| Compound | Symmetry | Functional | Heat of formation [eV/atom] |
|---|---|---|---|
| Y3ZnIn2 | P4/mmm | r2SCAN meta-GGA | -0.6 |
| Sr4BiNTe | Cmcm | r2SCAN+rVV10 | -1.3 |
| CaPt2Al | Pmmn | r2SCAN meta-GGA | -1.0 |
| K3Cu2HP4O14 | P-1 | r2SCAN+U | -2.2 |